Calculated properties

Sc at the Σ5 (210)[001] symmetric tilt grain boundary in bcc Mo, 1.13 solute atoms per nm²
functional: DFT-PBEsol
remark: the same calculation in r2SCAN missed its lab check
most negative segregation energy among the sites, from the most stable site in bulk Mo (negative = attractive): -0.46 eV

amorphous HfO2 with 6.7 OH per nm², F atom (bonded to Ta; one of 3 alike) of intact adsorbed TaF5, coverage 0.84 per nm²
functional: HSE06 ΔSCF on r2SCAN+rVV10 geometries
remark: not checked against measurements; one small patch, and a learned potential made the glass
F 1s BE shift from the 5-atom average of F bonded to Ta in gas-phase TaF5: -3.41 eV